| formula | symmetry | case | functional | remark | result |
|---|---|---|---|---|---|
| zinc-blende GaAs | - | (H_i–O_As) defect complex, charge +1, spin 1/2, about Cs symmetry, nucleus: As with 4 Ga at 2.45 to 2.46 Å, 2.45 Å from the atom with the most spin | PBEsol on HSE06 geometries | this charge is never the stable one; the isotropic part lacks core polarization; in a test radical the isotropic part was over 25% off the all-electron value | ⁷⁵As isotropic hyperfine coupling constant a_iso 33.0 MHz; ⁷⁵As anisotropic hyperfine constant b (A∥ = a + 2b) 12.8 MHz |
| SiH2I2 on the Sc/Si-terminated ScSi(010) surface (c < a < b setting) | - | - | detailed balance with unit sticking on r2SCAN+rVV10//rev-vdW-DF2 | the same calculation in rev-vdW-DF2 missed its lab check on binding energies; an adsorbate has partly split; some starts fell apart, so it may be short-lived | log10(kd/s⁻¹) for desorption at 200 °C -18.2; log10(kd/s⁻¹) for desorption at 300 °C -12.2; log10(kd/s⁻¹) for desorption at 400 °C -8.0 |
| Ni2Si | Pnma | Br trapped at a vacancy of Ni, the lowest of the inequivalent Ni sites, Br next to 9 Ni and 1 Si, one Si atom moved from its own site to a site of Ni, including the vacancy's formation, Br taken from Br2 gas, removed Ni referred to the pure element | PBEsol on rescaled r2SCAN geometries | not checked against measurements | solution energy without ZPE correction 5.29 eV; E_sol incl. r2SCAN ZPE 5.31 eV |
| gaseous CoH(cod) | - | name: (1,5-cyclooctadiene)hydridocobalt | PBE0-D3(BJ)//ωB97X-D3(BJ) | the singlet is spin-contaminated, so the true gap may differ much; a ground state's spin is unsure | electronic energy of the singlet state with respect to the triplet state 0.51 eV |